Calculated properties

Task: estimate the r2SCAN meta-GGA result for BaFe2Al9 in P6/mmm.
Answer: principal EFG component Vzz at the Ba site -0.88 ×10²¹ V/m², barium electric field gradient (EFG) asymmetry parameter 0.00, absolute value of eQV_zz/h at the barium nucleus 5.04 MHz, highest NQR transition frequency for Ba 2.52 MHz, principal EFG component Vzz at the Fe site 2.05 ×10²¹ V/m² and iron electric field gradient (EFG) asymmetry parameter 0.00

Task: estimate the r2SCAN meta-GGA result for YCoGe in P4/nmm (remark: metallic, and in good metals electrons carry most of the heat).
Answer: K/G 1.58, speed of longitudinal sound waves 5.01 km/s, shear-wave speed cs 2.93 km/s, average sound velocity 3.25 km/s, Debye temperature TD 366 K and minimal lattice thermal conductivity (k_min) 0.86 W/m·K

Q: What does r2SCAN+rVV10 give for C3H4N9O3Rb in P-1?
A: The ΔE_hull is 449 meV/atom, the cohesion energy is 4.40 eV atom⁻¹ and the density ρ is 2.19 g cm⁻³.

Q: What does r2SCAN shifted to the HSE06 gap give for Ag3ReBr2F6 in C2/m?
A: The RI at 589 nm (34° from the c axis) is 1.90, the refractive index at 589 nm in a direction 35° from the a axis is 2.16 and the refractive index along the b axis at 589 nm is 2.34.

Q: What does r2SCAN meta-GGA give for Ti2NbAlC in P4/mmm?
A: The ΔEf is -0.55 eV atom⁻¹.

Q: What does r2SCAN+rVV10 give for La4CBi2 in I4/mmm (remark: metallic, and in good metals electrons carry most of the heat)?
A: The K/G is 2.46, the speed of longitudinal sound waves is 3.42 km/s, the shear-wave speed cs is 1.76 km/s, the average sound velocity is 1.97 km/s, the Debye temperature TD is 185 K and the minimal lattice thermal conductivity (k_min) is 0.39 W/m·K.

Task: estimate the r2SCAN meta-GGA result for La2TaRh3Ge4 in P-4m2.
Answer: theoretical Eg^SOC 0.00 eV

Task: estimate the r2SCAN meta-GGA result for Sr2NiPdP2 in P-6m2.
Answer: ε2^inter(0.5 eV) 5.4, ε2^inter(0.75 eV) 18, ε2^inter(1 eV) 11, ε2^inter(1.25 eV) 10, ε2^inter(1.5 eV) 11 and ε2^inter(2 eV) 5.8

Task: estimate the r2SCAN meta-GGA result for YPd5Sn2 in Immm.
Answer: shear modulus of elasticity 33.6 GPa, elastic modulus (E) 92.6 GPa, Poisson's ratio (μ) 0.38, density ρ 9.42 g cm⁻³, bulk modulus 124 GPa and universal elastic anisotropy (AU) 1.0

Q: What does r2SCAN meta-GGA give for ScHfZn in I4mm?
A: The L* value is 76, the CIE 1976 a* coordinate is 1, the color parameter b* is 0.00 and the CIELAB chroma C* is 1.

Q: What does r2SCAN meta-GGA give for Ru2ZrGa in P4/mmm?
A: The bulk modulus K is 206 GPa.

Task: estimate the r2SCAN meta-GGA result for HfOsP in P-62m.
Answer: plasma frequency 3.21 eV, vF,rms 2.92 ×10⁵ m/s, product of resistivity and mean free path 16.0 ×10⁻¹⁶ Ω m², smallest principal plasma frequency 2.18 eV, maximum Drude plasma frequency 4.62 eV and product of bulk resistivity and mean free path (ρ0λ) along the optimal axis 8.15 ×10⁻¹⁶ Ω m²

Task: estimate the r2SCAN meta-GGA result for Sr2Mg12Pt7 in P-6.
Answer: 4d-projected local density of states at the Fermi level per eV per strontium atom 0.48 and 5d-projected local density of states at the Fermi level per eV per platinum atom 0.12

Q: What does r2SCAN meta-GGA give for LaPdSi in P21/c?
A: The ρλ figure of merit along the worst transport axis is 86.4 ×10⁻¹⁶ Ω m².

Q: What does r2SCAN meta-GGA give for Pr5Ru2O12 in C2/m?
A: The K/G is 2.42, the speed of longitudinal sound waves is 6.04 km/s, the shear-wave speed cs is 3.12 km/s, the average sound velocity is 3.49 km/s, the Debye temperature TD is 422 K and the minimal lattice thermal conductivity (k_min) is 1.1 W/m·K.

Q: What does r2SCAN meta-GGA give for Cd4OS3 in Pmn21?
A: The effective mass of electrons along the crystallographic c axis is 0.14 m0, the electron m* (∥ b) is 0.15 m0 and the conduction-band effective mass along a is 0.16 m0.